Calculated properties

- InGaZnO4 (space group R3m) with 4% W substitution on the Zn sublattice (4.9×10²⁰ cm⁻³), crystal with Ga and Zn in separate layers, periodic array of neutral dopants, at the undoped r2SCAN lattice, site symmetry 3m, no spin-orbit coupling: DFT-r2SCAN (remark: not checked against measurements) band center of the lowest majority-spin W d-derived CB state above the valence-band maximum 2.11 eV, onset of the lowest majority-spin W d-derived states in the conduction band above the VBM 2.11 eV, upper band edge of the lowest majority-channel W d state in the conduction band relative to the VBM 2.12 eV, occupancy f of the lowest W-d level in the CB (majority spin) 100 %, percentage of the lowest majority-spin W d level in the conduction band residing on W 70 %
- MgZnO2 (Pmc21) with 6.25% of the Zn sites occupied by W (1.3×10²¹ cm⁻³), ordered alloy, periodic array of neutral dopants, at the undoped r2SCAN lattice, site symmetry 1, no spin-orbit coupling: LAK on r2SCAN geometries (remark: not checked against measurements; another form is close in energy, and other methods may prefer it) band center of the lowest majority-spin W d-derived CB state above the valence-band maximum 3.76 eV, onset of the lowest majority-spin W d-derived states in the conduction band above the VBM 3.70 eV, upper band edge of the lowest majority-channel W d state in the conduction band relative to the VBM 3.91 eV, occupancy f of the lowest W-d level in the CB (majority spin) 0.0 %, percentage of the lowest majority-spin W d level in the conduction band residing on W 67 %